Computed values

NaH3As2O7 in C2/m by r²SCAN → effective mass of electrons at an angle of 16° to the normal of the ab plane 0.52 mₑ, electron effective mass along b 0.56 mₑ, electron effective mass at 16° from the a axis 0.57 mₑ
ZnGeN2 in I-42d by r²SCAN → me* (∥ ab) 0.20 mₑ, conduction-band effective mass along c 0.19 mₑ
Tl5AcSe4 in C2/m by r²SCAN+rVV10 → electron effective mass along b 0.25 mₑ, effective mass of electrons at an angle of 17° to the normal of the ab plane 0.28 mₑ, electron effective mass at 17° from the a axis 0.60 mₑ
Bi2Eu2KCs in P4mm by r²SCAN+rVV10 → me* (∥ ab) 0.76 mₑ, conduction-band effective mass along c 0.72 mₑ
RbCo(SO4)2 in P-1 by r²SCAN+U → electron effective mass along a direction 8° from [110] 31 mₑ
Ta2RaK2O7 in I4/mmm by r²SCAN → me* (∥ ab) 0.32 mₑ
Pu2SrRb3O9 in Cm by r²SCAN → electron effective mass along b 3.7 mₑ, electron effective mass along [100] 17 mₑ
CeAg2NaCl8 in P2/m by r²SCAN+rVV10 → electron effective mass along b 2.6 mₑ, electron effective mass along a direction 18° from [101] 12 mₑ
Pr3Si2S8I in C2/c by r²SCAN → electron effective mass along b 1.6 mₑ, conduction-band effective mass along the [10−1] axis 1.7 mₑ, electron effective mass along a direction 20° from [101] 1.9 mₑ
MoWFe2Ba4O12 in C2 by r²SCAN+U → electron effective mass along b 0.95 mₑ, effective mass of conduction electrons along a direction inclined 18° to the reciprocal lattice vector a* 2.8 mₑ, electron mass 18° off the c-axis 8.3 mₑ
Mn2Na2Br7 in C2/m by r²SCAN+U+rVV10 → electron effective mass along a direction 9° from [10−1] 0.58 mₑ, electron effective mass along b 1.3 mₑ, electron effective mass along a direction 2° from [101] 3.0 mₑ
NaSCN·2H2O in C2/c by r²SCAN+rVV10 → electron mass 6° off the c-axis 0.56 mₑ, effective mass of conduction electrons along a direction inclined 6° to the reciprocal lattice vector a* 0.69 mₑ, electron effective mass along b 0.79 mₑ
AuAsSe in Pca21 by r²SCAN+rVV10 → conduction-band effective mass along c 0.20 mₑ, electron effective mass along [100] 0.39 mₑ, electron effective mass along b 0.63 mₑ
AgKSiAs2 in Cmme by r²SCAN+rVV10 → electron effective mass along [100] 0.45 mₑ, conduction-band effective mass along c 0.53 mₑ, electron effective mass along b 0.59 mₑ
ErIBr2 in C2/m by r²SCAN+rVV10 → electron effective mass along a direction 3° from [101] 0.62 mₑ, electron effective mass along b 0.63 mₑ, electron effective mass along a direction 4° from [10−1] 2.1 mₑ
Bi2CaO6 in P-31m by r²SCAN → me* (∥ ab) 0.37 mₑ, conduction-band effective mass along c 0.47 mₑ
Ta3P6TeO24 in R3 by r²SCAN → me* (∥ ab) 4.6 mₑ, conduction-band effective mass along c 5.5 mₑ
Y2VO4(AsO4) in I-4m2 by r²SCAN → me* (∥ ab) 2.3 mₑ, conduction-band effective mass along c 3.0 mₑ
C24H18Cl4Mn2N12 in P-1 by r²SCAN+rVV10 → me* at 6° from b 41 mₑ
Fr3P2Cl9 in P-3m1 by r²SCAN+rVV10 → me* (∥ ab) 0.69 mₑ, conduction-band effective mass along c 0.61 mₑ
Cu2AsPO7 in Cm by r²SCAN → electron effective mass along b 3.3 mₑ, effective mass of conduction electrons along a direction inclined 10° to the reciprocal lattice vector a* 6.6 mₑ, electron mass 10° off the c-axis 22 mₑ
Ca2SnSe3 in P-3m1 by r²SCAN+rVV10 → me* (∥ ab) 0.23 mₑ, conduction-band effective mass along c 0.83 mₑ
Mg3FeO4 in C2/m by r²SCAN+U → electron effective mass along b 0.39 mₑ, electron effective mass along a direction 4° from [10−1] 0.40 mₑ, effective mass of electrons at an angle of 31° to the normal of the ab plane 0.47 mₑ
Mn2RaSb2 in I4/mmm by r²SCAN+rVV10 → me* (∥ ab) 0.40 mₑ, conduction-band effective mass along c 0.58 mₑ